Simulation summary

- Pd6Ag7Hg [C2]: WC (remark: doubtful: it includes the strain energy of another functional's geometry) ΔH_mix relative to Pd3Ag4 (Immm) and Pd3Hg4 (Immm) -16.00 meV per atom